First-principles data

formula & space group & system & theory & remark & result & lab value \\
\hline
Sr2SbVO6 & P4/mmm & - & DFT-PBEsol & - & lattice constant a 3.954 Å; lattice constant c 8.035 Å; density 5.867 g/cm³; mean distance to the nearest neighbour 2.121 Å & - \\
BaSrPI & R3m, rhombohedral & - & PET-OMAD-S (machine-learned potential) & - & elastic constant C44 16.56 GPa; Poisson's ratio (Hill average) 0.257; longitudinal speed of sound in a polycrystal 3.295 km/s; transverse speed of sound in a polycrystal 1.885 km/s; elastic Debye temperature 188.8 K & - \\
Pt & Fm-3m & - & revPBE & - & bulk modulus 237 GPa & bulk modulus = 278.3 GPa (300 K) \\
magnesium gold fluoride MgAuF3 & Pm-3m, cubic & - & WC & - & lowest optical phonon at the zone centre (negative if imaginary) 89.72 cm⁻¹ & - \\
Cs2Ni3P2I2 & Fmm2, orthorhombic & biaxial ε∥ = -0.5%, (100) plane & DFT-PBEsol & doubtful & hole mass (harmonic mean over directions) 2.870 m_e & - \\
In2GaPSb2 & I-4m2, tetragonal & - & DFT-r2SCAN & - & lattice constant a 4.381 Å; lattice constant c 18.62 Å; density 5.334 g/cm³; mean distance to the nearest neighbour 2.632 Å; shortest distance from Sb to its first shell of neighbours 2.658 Å; longest distance from Sb to its first shell of neighbours 2.796 Å & - \\
Ta2N2PCl & Pc, monoclinic & - & PET-OMAD-S (machine-learned potential) & - & volume 14.0 Å³/atom & - \\
PbZnSSe & Pmm2, orthorhombic & - & DFT-r2SCAN & doubtful & electron effective mass 0.44 m_e & - \\